{"compound": "a single Cu adatom at a B step (with a triangular microfacet), with Mn in every second site of its edge, of Cu(111)", "method": "RPBE", "remark": "the same calculation in r2SCAN+rVV10 missed its lab check on barriers; the added element's arrangement is assumed", "activation energy for adatom hopping on the upper terrace [eV]": 0.084, "edge-diffusion activation barrier at the lower step edge (hop mechanism) [eV]": 0.422, "step-down diffusion barrier via the hopping mechanism, relative to the upper-edge site [eV]": 0.423, "ESB for a descending hop (descent transition state relative to terrace transition state) [eV]": 0.243, "step-down diffusion barrier via atomic exchange, relative to the upper-edge site [eV]": 0.101, "Ehrlich–Schwöbel barrier via atomic exchange (saddle-point energy at the step minus that on the terrace) [eV]": -0.079}
{"compound": "single Ta adatom at a close-packed step of W(110)", "method": "DFT (PBEsol)", "remark": "the same calculation in r2SCAN+rVV10 missed its lab check on barriers", "activation energy for adatom hopping on the upper terrace [eV]": 0.783, "edge-diffusion activation barrier at the lower step edge (hop mechanism) [eV]": 0.782, "step-down diffusion barrier via the hopping mechanism, relative to the upper-edge site [eV]": 2.091, "ESB for a descending hop (descent transition state relative to terrace transition state) [eV]": 1.776, "step-down diffusion barrier via atomic exchange, relative to the upper-edge site [eV]": 1.304, "Ehrlich–Schwöbel barrier via atomic exchange (saddle-point energy at the step minus that on the terrace) [eV]": 0.990}
{"compound": "single adsorbed Ru atom at a B step on Ru(0001) with a triangular microfacet and an ordered W in every third edge site", "method": "r2SCAN+rVV10", "remark": "this method missed its lab check on barriers; the program warned about an electronic state; the slab's magnetism may be an artefact; the added element's arrangement is assumed", "activation energy for adatom hopping on the upper terrace [eV]": 0.562, "edge-diffusion activation barrier at the lower step edge (hop mechanism) [eV]": 0.652, "step-down diffusion barrier via the hopping mechanism, relative to the upper-edge site [eV]": 0.677, "ESB for a descending hop (descent transition state relative to terrace transition state) [eV]": 0.072, "Ehrlich–Schwöbel barrier via atomic exchange (saddle-point energy at the step minus that on the terrace) [eV]": 0.234}
{"compound": "a single Ir adatom at a B step (with a triangular microfacet), with Bi in every second site of its edge, of Ir(111)", "method": "r2SCAN+rVV10", "remark": "this method missed its lab check on barriers; the adatom is metastable, as it's lower once it enters or rearranges the surface; it may sink or react before it hops; the added element's arrangement is assumed", "activation energy for adatom hopping on the upper terrace [eV]": 0.311, "edge-diffusion activation barrier at the lower step edge (hop mechanism) [eV]": 1.091, "step-down diffusion barrier via the hopping mechanism, relative to the upper-edge site [eV]": 1.605, "ESB for a descending hop (descent transition state relative to terrace transition state) [eV]": 1.274, "step-down diffusion barrier via atomic exchange, relative to the upper-edge site [eV]": 0.558, "Ehrlich–Schwöbel barrier via atomic exchange (saddle-point energy at the step minus that on the terrace) [eV]": 0.227}
{"compound": "a single Ag adatom at an A step (with a square microfacet) of Co(0001)", "method": "r2SCAN+rVV10", "remark": "this method missed its lab check on barriers", "activation energy for adatom hopping on the upper terrace [eV]": 0.050, "edge-diffusion activation barrier at the lower step edge (hop mechanism) [eV]": 0.153, "step-down diffusion barrier via the hopping mechanism, relative to the upper-edge site [eV]": 0.570, "ESB for a descending hop (descent transition state relative to terrace transition state) [eV]": 0.534, "step-down diffusion barrier via atomic exchange, relative to the upper-edge site [eV]": 0.522, "Ehrlich–Schwöbel barrier via atomic exchange (saddle-point energy at the step minus that on the terrace) [eV]": 0.486}
{"compound": "Ru/Rh(111) (single adatom, B step, triangular microfacet)", "method": "r2SCAN+rVV10", "remark": "this method missed its lab check on barriers; the adatom is metastable, as it's lower once it enters or rearranges the surface; functionals disagree on its spin; the slab's magnetism may be an artefact", "activation energy for adatom hopping on the upper terrace [eV]": 0.191, "edge-diffusion activation barrier at the lower step edge (hop mechanism) [eV]": 0.686, "ESB for a descending hop (descent transition state relative to terrace transition state) [eV]": 0.551}